At the HSE level, the B_Si-Cr_i associate in diamond cubic elemental silicon (charge +1, spin 2, about Cs symmetry, nucleus: Si with 4 Si at 2.35 to 2.45 Å and 1 Cr at 2.50 Å, 2.5 Å from the atom with the most spin) (remark: the isotropic part lacks core polarization) shows a principal ²⁹Si hyperfine value (smallest in size) of 5.26 MHz, a principal ²⁹Si hyperfine value (middle in size) of 6.94 MHz and a principal ²⁹Si hyperfine value (largest in size) of 8.81 MHz.
At the HSE level, the B_Si-O_C associate in 4H-carborundum (P63mc) (4H polytype, charge 0, spin 1/2, on the hexagonal site of C and the quasi-cubic site of Si, about Cs symmetry, nucleus: Si with 4 C at 1.88 to 1.90 Å, 2.64 Å from the atom with the most spin, mean of 2 alike) (remark: the isotropic part lacks core polarization) shows a principal ²⁹Si hyperfine value (smallest in size) of -39.2 MHz, a principal ²⁹Si hyperfine value (middle in size) of -40.0 MHz and a principal ²⁹Si hyperfine value (largest in size) of -44.7 MHz.
According to HSE, the Ti_Si-H_i associate in beta-trisilicon tetranitride (charge -2, spin 1/2, about Cs symmetry, nucleus: Si with 4 N at 1.63 to 1.76 Å, 3.02 Å from the atom with the most spin, mean of 2 alike) (remark: the isotropic part lacks core polarization) has a principal ²⁹Si hyperfine value (smallest in size) of -0.34 MHz, a principal ²⁹Si hyperfine value (middle in size) of -1.87 MHz and a principal ²⁹Si hyperfine value (largest in size) of -2.75 MHz.
At the HSE level, the P_Si-O_i associate in low quartz (silicon(IV) oxide) (charge 0, spin 1/2, about C2 symmetry, nucleus: Si with 4 O at 1.61 to 1.62 Å, 3.2 Å from the atom with the most spin, mean of 2 alike) (remark: the isotropic part lacks core polarization) shows a principal ²⁹Si hyperfine value (smallest in size) of 3.88 MHz, a principal ²⁹Si hyperfine value (middle in size) of 4.94 MHz and a principal ²⁹Si hyperfine value (largest in size) of 5.53 MHz.